Simulation summary

When an O atom (of a hydroxyl; neighbours In at 2.20 Å (which has 6 O), In at 2.22 Å (6 O), In at 2.22 Å (6 O); H at 0.982 Å; 0.98 Å from the defect) at interstitial H (charge +1; as a hydroxyl; nearest metals Zn at 2.4 Å, Zn at 2.4 Å, In at 2.7 Å, In at 2.7 Å and In at 2.7 Å) in InGaZnO4 in a low-density amorphous state at 5.24 g/cm³ (smeared by 1 eV, energy axis anchored to the peak position measured for ZnO) is calculated with r²SCAN with a full core hole (remark: not checked against measurements; a learned potential made the glass), the σ_peak (O K-edge absorption, 1st of 2 peaks) is 0.88 Mb and the cross section at the 2nd of 2 maxima in the O K-edge NEXAFS is 1.47 Mb.

When an O atom (neighbours Ga at 1.85 Å (which has 5 O), Ga at 2.02 Å (5 O), In at 2.09 Å (6 O)) in amorphous In-Ga-Zn oxide (In:Ga:Zn = 2:3:1) (defect-free, quenched sample 2, 1 eV broadening, energy scale calibrated to ZnO's measured peak) is calculated with r²SCAN with half a core hole (remark: not checked against measurements; a learned potential made the glass), the σ_peak (O K-edge absorption, 1st of 4 peaks) is 0.99 Mb, the cross section at the 2nd of 4 maxima in the O K-edge NEXAFS is 0.76 Mb, the maximum cross-section of the 3rd of 4 peaks in the O K-edge absorption spectrum is 1.15 Mb and the O K-edge NEXAFS peak height (absolute cross section, 4th of 4 peaks) is 0.61 Mb.